Calculated properties

PBEsol predicts that the (100) surface of Sc2Cu2In (P4/mbm) (14.3 Å film) has an E$_{vac}$ − E$_{F}$ of 3.49 eV. vdW-DF2 gives the Cl$_{\mathrm{S}}$ defect (3-fold site) in a sheet of ZrS$_{3}$ (doped with 8.33% chlorine) (remark: doubtful) an E$_{vac}$ − E$_{F}$ of 6.02 eV. BEEF-vdW predicts that the (10$\bar{1}$0) surface of Zr$_{6}$GeSb$_{2}$ (P$\bar{6}$2m) (6.5-Å-thick slab) has an E$_{vac}$ − E$_{F}$ of 3.90 eV. HSE12s predicts that the (1 0 0) surface of NbMo$_{2}$Al$_{8}$ (C2/m) (4.5-Å-thick slab) has an E$_{vac}$ − E$_{F}$ of 4.12 eV. BEEF-vdW predicts that a (001) surface slab of ScNbGe (film thickness ~7 Å, plane indexed on the ordered lattice) has an E$_{vac}$ − E$_{F}$ of 2.74 eV. optPBE-vdW gives the (11$\bar{2}$0) surface of Au$_{3}$AgZn$_{4}$ (R$\bar{3}$m) (6.6-Å-thick slab) an E$_{vac}$ − E$_{F}$ of 4.80 eV. PBEsol gives the (1 0 1) surface of Rh$_{2}$Co$_{3}$ (I4/mmm) (10.3-Å-thick slab) an E$_{vac}$ − E$_{F}$ of 4.72 eV. vdW-DF3-opt2 gives a (11$\bar{2}$0) surface slab of CaAuAs (about 11 Å thick, orientation given in the ordered crystal's axes, with bismuth in place of the outermost arsenic) (remark: doubtful) an E$_{vac}$ − E$_{F}$ of 3.87 eV. LDA gives the (1 0 0) surface of CuZn$_{2}$Al (Pmmn) (8.6-Å-thick slab) an E$_{vac}$ − E$_{F}$ of 4.36 eV. PBEsol predicts that a neutral P vacancy in a sheet of GeP (48-atom cell) (remark: doubtful: a missing or small moment may come from starting with too little spin, or none) has an E$_{vac}$ − E$_{F}$ of 5.16 eV. LDA gives the (1 1 0) surface of ZrPtZn$_{2}$ (F$\bar{4}$3m) (4.5-Å-thick slab) an E$_{vac}$ − E$_{F}$ of 3.96 eV. r2SCAN predicts that a (100) surface slab of MgAg$_{2}$Cu (thickness ≈ 10 Å, indexed as {110} in the underlying tetragonal cell, Au substituted for the outermost Ag) has an E$_{vac}$ − E$_{F}$ of 4.21 eV. PBEsol gives the (10-10) surface of ScZr2N3 (P-3m1) (8.3 Å film) an E$_{vac}$ − E$_{F}$ of 4.01 eV. r2SCAN predicts that the (1 0 0) surface of NiSi (Pmmn) (8.8-Å-thick slab) has an E$_{vac}$ − E$_{F}$ of 4.85 eV. In the lab, NiSi (Pnma) shows a work function of 4.84 eV. v2-sregTM gives the (0 0 1) surface of RuNiSi (Pnma) (10.4-Å-thick slab) an E$_{vac}$ − E$_{F}$ of 4.78 eV. r2SCAN+SOC gives the (0 0 1) surface of Nb$_{2}$Pt$_{3}$ (Immm) (7.1-Å-thick slab) an E$_{vac}$ − E$_{F}$ of 5.40 eV.